Calculated properties

Ge1 Si7 Ta1 Ti7 (No. 6), neutral vacancy on the Si sublattice (V_Si) (site 1 of 7), 32-atom supercell, referenced to the pure elements by GGA-PBEsol -> formation energy 2.2 eV